Simulation summary

Crystal	Space group	System	Functional	Remark	Result
ZrN (zirconium(III) nitride)	Fm-3m	uniaxial strain εzz, z ⊥ (110), εxx = εyy = εxy = 0	r2SCAN	-	distance between the Zr-N neighbours that the load stretches most (at 15% tensile strain) 2.471 Å
substitutional Mn on the Ni site of the Σ9(221)[1-10] symmetric tilt grain boundary in CsCl-type NiAl	-	4.06 at/nm² of solute	PBEsol + Landauer transport	the same calculation in r2SCAN missed its lab check on pure metals' clean boundaries; a lower structure may exist; the functionals differ widely on the added resistance; what a magnetic solute adds depends strongly on the functional; may not be converged	specific resistance of one spin channel alone (spin up) 2.03 fΩ m²; specific resistance of one spin channel alone (spin down) 2.53 fΩ m²
amorphous In-Ga oxide (In:Ga = 1:5)	-	O atom (bonded to 4 Ga at 1.83 to 2.23 Å), defect-free, quenched sample 5	HSE06 on r2SCAN geometries	such values missed their lab check; a learned potential made the glass	quadrupole coupling C_Q of ¹⁷O -4.77 MHz
wurtzite gallium mononitride	P63mc	F substituting for N adjacent to Sc substituting for Ga, charge 0, atom: Sc with 3 N at 2.04 to 2.09 Å and 1 F at 2.05 Å, part of the defect	r2SCAN	-	Bader charge of Sc (ground state) 1.87 e